Calculated properties

Q: What does vdW-DF3-opt2 give for Ta₂V₃W (space group #166) (remark: doubtful: the average over energy may be far from the value at the Fermi level itself, and can even change the other way)?
A: The density of states within about 0.4 eV of the Fermi level is 0.757 states/eV per atom.

Q: What does OFR2 give for a chlorine dopant on a selenium site (ClSe) (site 2 of 4) in Pt₃Se₈Ta (space group #164) (substitution level 1/24)?
A: The density of states within about 0.4 eV of the Fermi level is 0.356 states/eV per atom.

Task: estimate the DFT (r2SCAN) result for Co11Pd3 (space group P3m1).
Answer: density of states within about 0.4 eV of the Fermi level 0.744 states/eV per atom, spin polarisation near the Fermi level -64.00 % and largest spin moment on one atom 1.936 μB

Task: estimate the MS-B86bl result for a neutral Sb vacancy in Sc5Si2Sb (space group Fmmm) (32-atom cell).
Answer: density of states within about 0.4 eV of the Fermi level 1.163 states/eV per atom

Q: What does DFT (r2SCAN) give for CoNi3Cu6 (space group C2)?
A: The density of states within about 0.4 eV of the Fermi level is 0.674 states/eV per atom, the spin polarisation near the Fermi level is -49.91 %, the largest spin moment on one atom is 1.996 μB and the energy of mixing from Co2Cu3 and Ni2Cu3 in the Immm structure is -3.372 meV/atom.

Task: estimate the SCAN+rVV10 result for a neutral H interstitial in Mg14CrGa (space group P-6m2) (32-atom cell).
Answer: density of states within about 0.4 eV of the Fermi level 0.334 states/eV per atom, spin polarisation near the Fermi level -6.45 %, net spin moment of the cell 8.584 μB and largest spin moment on one atom 4.054 μB

Q: What does DFT (PBEsol) give for a zirconium dopant on a vanadium site (Zr_V) in Pt₉TiV₂ (space group #123) (substitution level 1/8)?
A: The density of states within about 0.4 eV of the Fermi level is 0.842 states/eV per atom, the spin polarisation near the Fermi level is 58.41 %, the net spin moment of the cell is 9.678 μB and the largest spin moment on one atom is 1.557 μB.

Task: estimate the r2SCAN+D4 result for Ba2SrIn (space group P4mm).
Answer: density of states within about 0.4 eV of the Fermi level 1.113 states/eV per atom

Task: estimate the DFT (PBEsol) result for Zn substituting for Ag in La4Au3Ag (space group Pm) (1 in 4).
Answer: density of states within about 0.4 eV of the Fermi level 0.906 states/eV per atom

Task: estimate the BEEF-vdW result for a neutral cobalt-on-zinc antisite (CoZn) in Co₃Zn (space group #123) (cell size N_atoms = 32).
Answer: density of states within about 0.4 eV of the Fermi level 1.062 states/eV per atom, spin polarisation near the Fermi level -66.29 %, net spin moment of the cell 37.68 μB and largest spin moment on one atom 1.664 μB

Q: What does HSEsol give for SrGa6 (space group P4/mmm)?
A: The density of states within about 0.4 eV of the Fermi level is 0.251 states/eV per atom.

Q: What does r2SCAN+SOC give for C substituting for P in Ta4CoP (space group I422) (1 in 4)?
A: The density of states within about 0.4 eV of the Fermi level is 0.615 states/eV per atom.